DFT results

We ran r²SCAN on Ta4HfB6 (space group Cmmm, #65) and found that its mean atomic volume is 11 A^3/atom.

When CdGeN2 (space group Pna21) (temperature: 300, mass of: Cd, mass: 65.4) is calculated with Boltzmann equation in r²SCAN, with Cd's mass set to 65.4, the relative coherence contribution to the lattice thermal conductivity at 300 K (BTE, r2SCAN, one element's mass changed) is 1.00 %, the four-phonon scattering fraction for heat-carrying modes at 300 K from the Boltzmann transport equation with r2SCAN and an altered atomic mass for one element is 4.0 %, the κ-weighted median phonon MFP at 300 K with mass substitution on one element (Boltzmann transport, r2SCAN meta-GGA) is 333.4 nm, the κph,a (300 K, r2SCAN BTE, modified mass for one atomic species) is 30.21 W/mK, the phonon thermal conductivity along the b axis at T = 300 K from r²SCAN Boltzmann transport calculations with the mass of one atomic species modified is 33.88 W/mK and the phonon thermal conductivity in the c direction at 300 K from the BTE with r2SCAN force constants and one element assigned a different mass is 35.01 W/mK.

We ran r²SCAN on InZnAsTe (space group Pmn21, #31) and found that its mean atomic volume is 29 A^3/atom.

When CsI2F (112) (space group P4/mmm, #123) is calculated with r²SCAN+rVV10, the surface energy per unit area is 0.2 J/m2.